[LDA] indium metal (space group I4/mmm, #139): C44 = 6.70 GPa [lab value: C44 6.55 GPa (single crystal, 293 K)]
[revPBE] wurtzite gallium(III) antimonide (space group P63mc, #186): C44 = 24.05 GPa, Poisson's ratio νH in the Hill approximation = 0.226, empirically estimated Vickers hardness = 4.237 GPa, longitudinal acoustic velocity (polycrystalline average) = 3.954 km s⁻¹, vt (polycrystal) = 2.352 km s⁻¹, θD from the mean sound velocity = 245.9 K [lab value: GaSb (F-43m): longitudinal speed of sound 4.3 km/s, transverse speed of sound 2.52 km/s, Debye temperature 266 K (referred to 0 K); GaSb (zincblende, F-43m): Poisson's ratio 0.31, Knoop hardness 448 kgf/mm² (300 K)]